{"compound": "Si2SnGe", "space_group": "Pm, #6", "method": "DFT (PBE)", "density [g/cm³]": 4.149, "mean distance to the nearest neighbour [Å]": 2.453, "lattice constant a [Å]": 7.155, "lattice constant b [Å]": 4.105, "lattice constant c [Å]": 7.160, "β of the conventional cell [°]": 109.6}
{"compound": "zinc-blende gallium arsenide", "space_group": "F-43m, #216", "method": "rev-vdW-DF2", "remark": "doubtful", "shear modulus (Hill average) [GPa]": 36.04, "Young's modulus (Hill average) [GPa]": 89.82, "elastic constant C11 [GPa]": 94.37, "elastic constant C12 [GPa]": 41.25, "elastic constant C44 [GPa]": 44.21, "Poisson's ratio (Hill average)": 0.246, "experiment": "shear modulus 48.7 GPa, Young's modulus 119 GPa (single crystal), C11 118.8 GPa (zinc blende), C12 53.4 GPa (300 K), C44 60 GPa (zincblende, 298 K), Poisson's ratio 0.24"}
{"compound": "potassium rubidium chromium fluoride (KRbCrF6)", "space_group": "F-43m, #216", "method": "LAK", "net magnetic moment [μB per atom]": 0.22}
{"compound": "dipotassium disulfide (KS)", "space_group": "P-62m, #189", "system": "neutral S vacancy defect (Vac_S) (site 2 of 2), 36-atom cell, S-rich", "method": "DFT (PBEsol)", "remark": "doubtful: it includes the strain energy of another functional's geometry", "formation energy [eV]": 1.12}
{"compound": "intermetallic RbAu4In2 (101) surface", "space_group": "I4/mcm, #140", "system": "9.1 Å film", "method": "r2SCAN+SOC", "remark": "doubtful: it includes the strain energy of another functional's geometry", "surface energy [J/m²]": 0.61}
{"compound": "CdZnSeTe (11-20) surface", "space_group": "R3m, #160", "system": "4.3 Å film", "method": "PET-OMat-S (machine-learned potential)", "surface energy [J/m²]": 0.19}
{"compound": "AlCl3", "system": "Cd substituting for Al in a sheet, 1 in 8", "method": "WC", "work function [eV]": 7.84}
{"compound": "GaTeCl", "system": "Sn on the Ga site (Sn_Ga) in a sheet, 1 in 12", "method": "AM05", "net spin moment of the cell [μB]": 1, "largest spin moment on one atom [μB]": 0.273}
{"compound": "Zn2STe", "space_group": "R3m, #160", "system": "Ga on the Zn site (Ga_Zn) (next to 3 S and 1 Te), 7.14% Ga", "method": "DFT (PBEsol)", "net spin moment of the cell [μB]": 0.921, "largest spin moment on one atom [μB]": 0.189}
{"compound": "cadmium zinc selenide (CdZnSe2)", "space_group": "P-4m2, #115", "method": "Stillinger-Weber (force field)", "volume [Å³ per atom]": 25.1}
{"compound": "gallium aluminum indium nitride (GaAlInN3)", "space_group": "P3m1, #156", "system": "C on the N site (C_N) (next to 3 Ga and 3 In), 16.7% C", "method": "WC", "remark": "doubtful", "net spin moment of the cell [μB]": 0.180, "largest spin moment on one atom [μB]": 0.090}
{"compound": "zirconium titanium nitride (Zr3TiN4)", "space_group": "P4/mmm, #123", "system": "under +0.75% of biaxial strain in the (001) plane", "method": "DFT (PBE)", "lattice constant a [Å]": 3.228, "lattice constant c [Å]": 9.000}